formula & space group & theory & compression modulus [GPa] \\
\hline
ordered Hg$_{0.125}$Cd$_{0.125}$Zn$_{0.75}$Se & P$\bar{4}$2m, No. 111 & PET-OMat-S (machine-learned potential) & 52 \\